Relaxed structures from a DFT study of these cases:
- bulk tetragonal (P4mm) PbZr0.5Ti0.5O3; ordered alloy, stress-free
- bulk CsCl-type NiAl; stress-free
- a shorted capacitor of tetragonal (P4mm) PbZr0.5Ti0.5O3 (001) between Ni-ended NiAl(001) electrodes; 17 cation planes thick, ending in (Zr,Ti)O2, ordered alloy, CsCl-type NiAl strained to fit the film, abrupt single-domain model

They can include metastable forms, forms that only their symmetry keeps from distorting, and reference structures, such as a clean host or a free molecule. Many lattices were held, and may come from another functional. Learned potentials proposed many of the starting structures, and made any amorphous part.

A periodic stack of film and electrode (12 Al, 16 Ni, 52 O, 16 Pb, 9 Ti and 9 Zr atoms), relaxed in r2SCAN+rVV10 with its third lattice vector free:
114
Lattice="5.6398 0 0 0 5.6398 0 -2.8199 2.8199 46.053" pbc="T T T"
Pb 2.82 2.82 0.048
Pb 0 5.64 0.048
O 1.363 1.457 1.671
O 4.277 1.457 1.671
O 1.363 4.183 1.671
O 4.277 4.183 1.671
Zr 2.82 5.64 1.948
Ti 0 2.82 2.015
O 0 2.82 3.794
O 2.82 5.64 3.95
Pb 2.82 2.82 4.274
Pb 0 5.64 4.274
O 1.362 1.458 5.883
O 4.278 1.458 5.883
O 1.362 4.181 5.883
O 4.278 4.181 5.883
Zr 2.82 5.64 6.149
Ti 0 2.82 6.229
O 0 2.82 8.004
O 2.82 5.64 8.158
Pb 2.82 2.82 8.484
Pb 0 5.64 8.484
O 1.362 1.458 10.092
O 4.278 1.458 10.092
O 1.362 4.181 10.092
O 4.278 4.181 10.092
Ti 0 2.82 10.438
Zr 2.82 5.64 10.355
O 0 2.82 12.213
O 2.82 5.64 12.366
Pb 2.82 2.82 12.693
Pb 0 5.64 12.693
O 1.362 1.458 14.3
O 4.278 1.458 14.3
O 1.362 4.181 14.3
O 4.278 4.181 14.3
Ti 0 2.82 14.646
Zr 2.82 5.64 14.564
O 0 2.82 16.42
O 2.82 5.64 16.576
Pb 2.82 2.82 16.902
Pb 0 5.64 16.902
O 1.362 1.458 18.511
O 4.278 1.458 18.511
O 1.362 4.181 18.511
O 4.278 4.181 18.511
Zr 2.82 5.64 18.775
Ti 0 2.82 18.857
O 0 2.82 20.631
O 2.82 5.64 20.788
Pb 2.82 2.82 21.116
Pb 0 5.64 21.116
O -1.362 1.458 22.725
O 1.362 1.458 22.725
O -1.362 4.181 22.725
O 1.362 4.181 22.725
Zr 2.82 5.64 22.989
Ti 0 2.82 23.073
O 0 2.82 24.848
O 2.82 5.64 25.003
Pb 2.82 2.82 25.331
Pb 0 5.64 25.331
O -1.357 4.177 26.939
O 1.357 4.177 26.939
O -1.357 7.102 26.939
O 1.357 7.102 26.939
Zr 2.82 5.64 27.202
Ti 0 2.82 27.291
O 0 2.82 29.087
O 2.82 5.64 29.201
Pb 2.82 2.82 29.535
Pb 0 5.64 29.535
O -1.362 4.182 31.111
O 1.362 4.182 31.111
O -1.362 7.098 31.111
O 1.362 7.098 31.111
Ti 0 2.82 31.351
Zr 2.82 5.64 31.384
Ni -1.372 4.192 33.12
Ni 1.372 4.192 33.12
Ni -1.372 7.088 33.12
Ni 1.372 7.088 33.12
Al 0 2.82 34.538
Al 2.82 2.82 34.481
Al 0 5.64 34.481
Al 2.82 5.64 34.462
Ni -1.419 4.239 35.96
Ni 1.419 4.239 35.96
Ni -1.419 7.041 35.96
Ni 1.419 7.041 35.96
Al 0 2.82 37.415
Al 2.82 2.82 37.422
Al 0 5.64 37.422
Al 2.82 5.64 37.429
Ni -1.398 4.218 38.906
Ni 1.398 4.218 38.906
Ni -1.398 7.061 38.906
Ni 1.398 7.061 38.906
Al 2.82 2.82 40.327
Al 0 5.64 40.327
Al 2.82 5.64 40.276
Al 0 2.82 40.375
Ni -1.44 4.26 41.673
Ni 1.44 4.26 41.673
Ni -1.44 7.019 41.673
Ni 1.44 7.019 41.673
O -1.463 4.282 43.555
O 1.463 4.282 43.555
O -1.463 6.997 43.555
O 1.463 6.997 43.555
Zr 0 2.82 43.807
Ti 2.82 5.64 43.924
O 2.82 5.64 45.694
O 0 2.82 45.782
